Calculated properties

At the rev-vdW-DF2 level, the loss of one O atom from adsorbed RuO(C6H6) to the Ru(10-11) surface, leaving Ru(C6H6)* and O* (remark: this method puts whole depositions too far uphill) shows a reaction energy at infinite separation of the adsorbed species of -0.27 eV.
According to rev-vdW-DF2, the reaction of W(OH)* with H* forming W* and H2O* on W(110) (remark: this method puts whole depositions too far uphill) has a reaction energy at infinite separation of the adsorbed species of 1.44 eV.